First-principles data

## wurtzite Si₀.₅Ge₀.₅ (P6₃mc), under uniaxial strain of +2.4% in the [112̄0] direction, other dimensions fixed
PBE0 results
remark: doubtful: the step to a band edge, which was taken from another method's bands, may not hold here
computed minimum vertical band gap: 1.477 eV

## HfTaTi₂O₈ (Cmmm)
HSE03 results
magnetization M: 0.08 μ_B/atom

## CoPtNi (Imm2), -0.75% [100] uniaxial strain
PBEsol results
volume: 12.1 Å3/atom

## ordered Cd₀.₂₅Zn₀.₇₅Te (P4̄m2)
r2SCAN+D3(BJ)-ATM results
volume: 29.7 Å3/atom